vdW-DF predicts that K4Li3AgSe4 (I-42m) has a KAgSe–KLiSe mixing energy (P4/nmm endmembers as reference) of 1.230 meV atom⁻¹. vdW-DF predicts that K4LiAg3Se4 (I-42m) has a KAgSe–KLiSe mixing energy (P4/nmm endmembers as reference) of 0.905 meV atom⁻¹.